DFT results

With LDA, we obtain for trigonal SnNbMoSe<sub>6</sub> (P3m1) a density of states within about 0.2 eV of the Fermi level of 0.426 states/eV per atom.
Calculations on hexagonal WReTe<sub>4</sub> (P-6m2) with vdW-DF-cx yield a density of states within about 0.2 eV of the Fermi level of 0.582 states/eV per atom, a spin polarisation near the Fermi level of 21.87 % and a largest spin moment on one atom of 0.438 μB.